First-principles data

the RPA on the spins' coupling (on r²SCAN+U's orbitals) run on alpha-MnO₂ finished: E_AFM − E_FM (RPA) = -46 meV per magnetic atom, exchange coupling J through a single anion (RPA) = -11.5 meV
the RPA on the spins' coupling (on r²SCAN+U's orbitals) run on CrF₆K (space group R3̄, rhombohedral) (remark: too small to rank the orders) finished: E_AFM − E_FM (RPA) = -1 meV per magnetic atom
the RPA on the spins' coupling (on r²SCAN+U's orbitals) run on CrF₂MgO₈P₂V (space group P1̄, triclinic) (remark: too small to rank the orders) finished: E_AFM − E_FM (RPA) = -1 meV per magnetic atom
the RPA on the spins' coupling (on r²SCAN+U's orbitals) run on Fe₂NiO₄ (space group P4₁22, tetragonal) finished: E_AFM − E_FM (RPA) = -205 meV per magnetic atom
the RPA on the spins' coupling (on r²SCAN+U's orbitals) run on Cs₂F₅Mn (space group P4/mmm, tetragonal) finished: E_AFM − E_FM (RPA) = -27 meV per magnetic atom, exchange coupling J through a single anion (RPA) = -13.3 meV
the RPA on the spins' coupling (on r²SCAN+U's orbitals) run on monoclinic double perovskite MnO₆Sr₂Te finished: E_AFM − E_FM (RPA) = -16 meV per magnetic atom
the RPA on the spins' coupling (on r²SCAN+U's orbitals) run on LiMnO₂ (space group Pmmn, orthorhombic) finished: E_AFM − E_FM (RPA) = -90 meV per magnetic atom
the RPA on the spins' coupling (on r²SCAN+U's orbitals) run on Sr2CrSbO6 (space group Fm-3m) finished: E_AFM − E_FM (RPA) = -6 meV per magnetic atom
the RPA on the spins' coupling (on r²SCAN+U's orbitals) run on As₂FeK₃O₆ (space group P3̄m1, trigonal) (remark: too small to rank the orders) finished: E_AFM − E_FM (RPA) = -1 meV per magnetic atom
the RPA on the spins' coupling (on r²SCAN+U's orbitals) run on CoF₆Pt (space group R3̄, rhombohedral) (remark: too small to rank the orders) finished: E_AFM − E_FM (RPA) = 0.0 meV per magnetic atom
the RPA on the spins' coupling (on r²SCAN+U's orbitals) run on CrMgO₄V (space group Imma, orthorhombic) finished: E_AFM − E_FM (RPA) = -28 meV per magnetic atom